DFT results

Compound & Symmetry & Case & Theory & Remark & Result \\
\hline
Ba$_6$PtSb$_2$ & P31m & In-for-Sb substitution (In$_{\mathrm{Sb}}$), site fraction 1/6 & r2SCAN+SOC & doubtful: it includes the strain energy of another functional's geometry & substitutional energy 1.76 eV \\
Cd$_2$Hg$_2$SSe$_3$ & Pm & Te-for-S substitution (Te$_{\mathrm{S}}$), site fraction 1/4 & GGA-PBEsol & - & substitutional energy 0.43 eV \\
KNaTeBr6 & P312 & (11-20) surface, 11.0 Å film & EV93 & - & E$_{vac}$ − E$_{VBM}$ 5.83 eV \\
W$_2$MoS$_4$Te$_2$ & Cm & freestanding sheet, 1-layer & r2SCAN+D3(BJ) & doubtful & EA 3.33 eV \\
Pd$_6$AlSn$_2$(10$\bar{1}$0) surface & P$\bar{6}$2m & 18.2 Å thin film & GGA-PBEsol & - & work function φ 4.68 eV \\
BeZn$_3$Te$_4$ & I$\bar{4}$2m & - & SevenNet-0+D3(BJ) (machine-learned potential) & - & volume 26.5 Å³ per atom \\
NaO(110) surface & Cmce & 10.7 Å thin film & PBEsol+D3 & - & E$_{vac}$ − E$_{VBM}$ 2.83 eV \\
Fe$_2$P$_2$O$_7$(010) surface & P2$_1$/c & 14.7 Å thin film & HSE & - & magnetic moment per atom 0.73 μB per atom \\
YCuSe2 & P21/c & Zr substituting for Y, 1 in 8 & r²SCAN & - & net spin magnetisation per cell 1 μ_B; largest on-site spin moment 0.549 μ_B \\
ScTaC$_2$ & Pmmn & neutral C monovacancy (V$_{\mathrm{C}}$) (next to 4 Sc and 2 Ta), 32-atom supercell & r²SCAN & - & electronic DOS in a window of about ±0.4 eV centered on the Fermi energy 0.187 states/eV per atom \\
AlSeCl & P3m1 & - & HSE06+D3 & - & incompressibility 19 GPa \\
CoNi$_2$Ga$_3$ & P4/mmm & - & SevenNet-0 (machine-learned potential) & without LO-TO splitting & maximum zone-center phonon frequency (no LO-TO splitting) 220 cm^-1 \\
Ba$_2$SrIn$_2$As$_2$P$_2$ & Cm & - & r²SCAN & doubtful & effective mass of electrons 0.32 m₀ \\
Ni$_4$Cu$_3$Al & Pmm2 & neutral Ni-on-Cu antisite (Ni$_{\mathrm{Cu}}$) (site 2 of 3), 32-site supercell, all Δμ = 0 relative to the elemental phases & GGA-PBEsol & - & formation energy E$_f$ -0.30 eV \\
Mn2Sn3O8 & C2/m & - & HSE & - & calculated maximum bandgap in the neighbourhood of the Fermi energy 1.928 eV; calculated HOMO-LUMO gap 1.928 eV; largest on-site spin moment 4.340 μ_B \\
LaMnTiGe$_2$ & I$\bar{4}$m2 & - & r²SCAN & doubtful: it includes the strain energy of another functional's geometry & formation energy per atom -0.68 eV/atom \\